Computed values

(0 1 -1) triclinic Nb6Li5O18 surface (P1, no. 1) | r2SCAN meta-GGA (remark: may be polar) | surface energy σ 0.81 J/m²
Zn3(BO3)(PO4) (Pna21) | r2SCAN meta-GGA | density ρ 4.58 g/cm³ | E_hull (compound itself excluded from the hull) 14 meV per atom | cohesive energy 4.93 eV/atom; vs measured: Zn3(BO3)(PO4) (β, hexagonal, P-6): density = 4.33 g/cm³ (experimental)
tetragonal Mn2ThSi2 (I4/mmm, no. 139) | r2SCAN meta-GGA | net magnetic moment μ 0.00 μ_B/atom
triclinic WScN2 (P-1, no. 2) | G0W0 with spin-orbit coupling | calculated energy band gap 0.65 eV
monoclinic BSe (C2/m, no. 12) | HSE06+D3 | calculated energy band gap 2.87 eV
orthorhombic HfSr2O4 (Pbam, no. 55) | HSE06 hybrid DFT | formation energy per atom -3.22 eV/atom
β-Ge3N4 (P63/m), bands: hse06, direction: fastest, kelvin: 300, field: 100, length: 50 | ensemble Monte Carlo (on r2SCAN's valleys corrected by HSE06) | electron peak velocity v_peak 2.68 10⁷ cm/s | electric field to reach 90% of the maximum electron drift velocity 200 kV/cm | electron peak-velocity field 300 kV/cm | relative decrease in electron velocity between the peak-velocity field and twice that field 25 % | v_drift (electrons, F = 100 kV/cm) 1.82 10⁷ cm/s | average electron energy at 100 kV/cm 0.083 eV
orthorhombic NaSCN (Pnma, no. 62) | HSE06 hybrid DFT | calculated minimum direct band gap 5.46 eV
GdDy3Ni4 (Pm) | r2SCAN meta-GGA (remark: 4f moments left out; the magnetic order is undecided) | maximum local magnetic moment 7.11 μ_B | saturation magnetic polarisation Js 0.55 T | Fermi-level spin polarization magnitude 8 % | energy of the lowest non-ferromagnetic order relative to the ferromagnetic state 1 meV per magnetic atom
Ti2Ge (P-62m) | r2SCAN+rVV10 | net magnetic moment μ 0.00 μ_B/atom
monoclinic Mo4N3 (C2/m, no. 12) | r2SCAN meta-GGA | net magnetic moment μ 0.00 μ_B/atom
(0 0 1) monoclinic SnHgAg2SeS3 surface (Cm, no. 8) | r2SCAN meta-GGA | surface energy σ 0.26 J/m²